Calculated properties

orthorhombic BaZnCl4 (space group Pbcn) | r2SCAN | calculated density 3.32 g/cm^3 | E_hull (compound itself excluded from the hull) -9 meV/atom | cohesion energy 3.63 eV atom⁻¹
cubic Ni3Ga7 (space group Im-3m) | r2SCAN | calculated density 7.54 g/cm^3 | E_hull (compound itself excluded from the hull) 30 meV/atom | cohesion energy 3.69 eV atom⁻¹ | total DOS at the Fermi energy 0.21 per eV per atom